Computed values

compound, space group, theory, result, measured
Pr3NiTe, Cmcm, r2SCAN, density ρ 6.43 g/cm³; energy above the convex hull of competing phases 130 meV/atom; total density of states (TDOS) at E_F 0.69 per eV per atom, -
CaPdCu4, P-6m2, r2SCAN, density ρ 7.24 g/cm³; energy above the convex hull of competing phases 0 meV/atom; cohesive energy of the solid 3.87 eV/atom; total density of states (TDOS) at E_F 0.30 per eV per atom, -
Sr3WO6, P21/c, r2SCAN, density ρ 6.11 g/cm³; energy above the convex hull of competing phases 6 meV/atom; cohesive energy of the solid 6.03 eV/atom, -
Sc4HfN5, Immm, r2SCAN, density ρ 6.25 g/cm³; energy above the convex hull of competing phases 6 meV/atom; cohesive energy of the solid 6.83 eV/atom; total density of states (TDOS) at E_F 0.13 per eV per atom, -
ZrPdGe, Pnma, r2SCAN, density ρ 8.73 g/cm³; energy above the convex hull of competing phases -150 meV/atom; cohesive energy of the solid 5.51 eV/atom; total density of states (TDOS) at E_F 0.06 per eV per atom, -
forsterite (Mg2SiO4), Pnma, r2SCAN, density ρ 3.23 g/cm³; energy above the convex hull of competing phases -28 meV/atom; cohesive energy of the solid 5.86 eV/atom, density = 3.21 g/cm³ (olivine)
PrPd2As2, I4/mmm, r2SCAN, density ρ 8.68 g/cm³; energy above the convex hull of competing phases 28 meV/atom; total density of states (TDOS) at E_F 0.28 per eV per atom, -
Ba3Y4O9, R32, r2SCAN, density ρ 5.55 g/cm³; energy above the convex hull of competing phases 24 meV/atom; cohesive energy of the solid 6.47 eV/atom, -
Ta4GaSi, P4/mcc, r2SCAN, density ρ 13.88 g/cm³; energy above the convex hull of competing phases 10 meV/atom; cohesive energy of the solid 7.02 eV/atom; total density of states (TDOS) at E_F 0.54 per eV per atom, -
chalcopyrite ZnSiAs2, -, r2SCAN, density ρ 4.71 g/cm³; energy above the convex hull of competing phases -106 meV/atom; cohesive energy of the solid 3.25 eV/atom, "density = 4.715 g/cm³ (chalcopyrite, X-ray)"
Bi2SeS2, R-3m, r²SCAN+D4, density ρ 6.80 g/cm³; energy above the convex hull of competing phases 42 meV/atom, -
Ti2Si, I4/mcm, r2SCAN, density ρ 4.44 g/cm³; energy above the convex hull of competing phases -1 meV/atom; cohesive energy of the solid 5.39 eV/atom; total density of states (TDOS) at E_F 0.43 per eV per atom, -
Ni3ZnSi2, P1, r2SCAN, density ρ 7.30 g/cm³; energy above the convex hull of competing phases 16 meV/atom; cohesive energy of the solid 4.56 eV/atom; total density of states (TDOS) at E_F 0.32 per eV per atom, -
Sc3ReO, C2/m, r2SCAN, density ρ 6.91 g/cm³; energy above the convex hull of competing phases 21 meV/atom; cohesive energy of the solid 5.87 eV/atom; total density of states (TDOS) at E_F 0.54 per eV per atom, -
alpha2-Ti3Al, -, r2SCAN, density ρ 4.28 g/cm³; energy above the convex hull of competing phases -41 meV/atom; cohesive energy of the solid 4.71 eV/atom; total density of states (TDOS) at E_F 0.53 per eV per atom, density = 4.1 g/cm³ (D0_19)
ZrZn2Sn, P42/mmc, r2SCAN, density ρ 7.81 g/cm³; energy above the convex hull of competing phases -21 meV/atom; cohesive energy of the solid 3.34 eV/atom; total density of states (TDOS) at E_F 0.25 per eV per atom, -
Y5Tl2Al2, Cmce, r2SCAN, density ρ 6.06 g/cm³; energy above the convex hull of competing phases 55 meV/atom; cohesive energy of the solid 3.99 eV/atom; total density of states (TDOS) at E_F 0.76 per eV per atom, -
Mg2ZnS3, Cmc21, r²SCAN+rVV10, density ρ 2.71 g/cm³; energy above the convex hull of competing phases 44 meV/atom; cohesive energy of the solid 3.84 eV/atom, -
Nb3AsTe3, P63/m, r2SCAN, density ρ 7.16 g/cm³; energy above the convex hull of competing phases -13 meV/atom; cohesive energy of the solid 4.78 eV/atom; total density of states (TDOS) at E_F 0.35 per eV per atom, -
ZnC4H2O4·2H2O, P21/c, r²SCAN+rVV10, density ρ 2.42 g/cm³; energy above the convex hull of competing phases 121 meV/atom; cohesive energy of the solid 4.66 eV/atom, -
Co3Ni, P63/mmc, r2SCAN, density ρ 9.22 g/cm³; energy above the convex hull of competing phases -9 meV/atom; cohesive energy of the solid 4.73 eV/atom; total density of states (TDOS) at E_F 0.50 per eV per atom, -
Zr2N, P42/mnm, r2SCAN, density ρ 6.74 g/cm³; energy above the convex hull of competing phases -34 meV/atom; cohesive energy of the solid 6.77 eV/atom; total density of states (TDOS) at E_F 0.43 per eV per atom, -
La3InTe2, Immm, r²SCAN+rVV10, density ρ 6.34 g/cm³; energy above the convex hull of competing phases 26 meV/atom; cohesive energy of the solid 4.82 eV/atom; total density of states (TDOS) at E_F 0.30 per eV per atom, -
Ti3N, R-3c, r2SCAN, density ρ 4.75 g/cm³; energy above the convex hull of competing phases 27 meV/atom; cohesive energy of the solid 5.78 eV/atom; total density of states (TDOS) at E_F 0.75 per eV per atom, -